Formula & Space group & System & Functional & Remark & Specific surface energy [J/m^2] \\
\hline
Au$_{3}$In$_{2}$Bi$_{2}$ & No. 12 & (001) face, 17.2 Å thick film & HSE06 & doubtful: it includes the strain energy of another functional's geometry & 0.19 \\
Lu2Zr2O7 & C2/m & (110) surface, 16.3 Å film & SevenNet-0 (machine-learned potential) & - & 1.11 \\
In2GaTe2Se & Imm2 & (100) surface, 4.2 Å film & PET-OMAD-S (machine-learned potential) & - & 0.29 \\
CsCl-type ScAu & - & (110) face, 14.2 Å thick film & HSE06 & doubtful: it includes the strain energy of another functional's geometry & 1.22 \\